* α-cristobalite SiO2(101) with 4.9 single silanols per nm², etch step (*O)3Si(CH3) + CF3(g) → (*O)3Si(CH2•) + CHF3(g) (CF3• taking H), 1.63 nm² cell: transition-state theory on RPBE//r2SCAN+rVV10 (remark: r2SCAN+rVV10 missed its lab check on barriers; a barrierless path may exist; semilocal DFT tends to lower or remove radicals' barriers) decadic logarithm of the barrier-crossing frequency per vacant site in s⁻¹ from the gas at 1 Torr and 25 °C -7.4, decadic logarithm of the barrier-crossing frequency per vacant site in s⁻¹ from the gas at 1 Torr and 250 °C -3.4, decadic logarithm of the barrier-crossing frequency per vacant site in s⁻¹ from the gas at 1 Torr and 600 °C -1.0
* Ge(100)-(2×1), with one H on each dimer atom, etch step (*Ge)2Ge(OH)2 + HF(g) → (*Ge)GeF(OH)2 + *GeH (HF breaking the Ge-Ge back bond; once the site has reacted with 1 H2O), 1.28 nm² cell: transition-state theory on RPBE//r2SCAN+rVV10 (remark: r2SCAN+rVV10 missed its lab check on barriers) decadic logarithm of the barrier-crossing frequency per vacant site in s⁻¹ from the gas at 1 Torr and 25 °C -22.7, decadic logarithm of the barrier-crossing frequency per vacant site in s⁻¹ from the gas at 1 Torr and 250 °C -11.8, decadic logarithm of the barrier-crossing frequency per vacant site in s⁻¹ from the gas at 1 Torr and 600 °C -5.9, log10(k/s⁻¹) for barrier crossing from the adsorbed state at 25 °C -14.8